Computed values

Within DFT-r2SCAN, Y₂MnCoC₂ in No. 136 is found to have a magnetization M of 0.00 μB/atom.

BaSr2S4 in Immm was studied in DFT-r2SCAN, where its magnetization M equals 0.00 μB/atom.